AgCuHgSe4Si (space group I-4), electrons in the conduction band / r2SCAN + SOC (remark: The undoped crystal's own electrons and holes change the coefficient by 10 μV/K or more up to 10¹⁸ per cm³ at 600 K and up to 10¹⁹ at 900 K, and the second set's often at heavier doping and lower temperature too. Those values hang on the gap, and on giving electrons and holes the same relaxation time. r2SCAN usually makes a gap too narrow. HSE06 gives these bands a gap of 0.80 eV) / highest power factor over relaxation time (with a coefficient of at least 100 microvolt per K, 300 K) 0.80 ×10¹⁰ W/(m K² s) / highest power factor over relaxation time (with a coefficient of at least 100 microvolt per K, 600 K) 3.1 ×10¹⁰ W/(m K² s)
GeO4Sr2 (space group P21/c), positive charge carriers (holes) / HSE06 + SOC (remark: The holes are so heavy that they may hop rather than move in bands, which the calculation assumes) / highest power factor over relaxation time (300 K) 7.4 ×10¹⁰ W/(m K² s) / highest power factor over relaxation time (600 K) 6.7 ×10¹⁰ W/(m K² s) / highest power factor over relaxation time (900 K) 7.6 ×10¹⁰ W/(m K² s)